First-principles data

Calculations on an In atom (with a share of the trapped electrons; neighbours O at 2.22, 2.32 and 2.52 Å; nearest metal Zn at 3.06 Å; 3.89 Å from the defect) at interstitial H (charge -1; as a hydroxyl; nearest metals Zn at 2.4 Å, Ga at 2.4 Å, Ga at 2.8 Å, Ga at 3.4 Å and Ga at 3.6 Å) in a-InGaZnO4 obtained at a quenching rate of 270 K ps⁻¹ with DFT-r2SCAN (remark: such values missed their lab check, which had only other elements; a learned potential made the glass; metals trap two of the electrons, and in HSE06 such forms are almost never as stable as charge +1; includes a lasting rearrangement of the glass) yield a C_Q(¹¹⁵In) of -266 MHz and a quadrupolar asymmetry parameter ηQ of 0.51.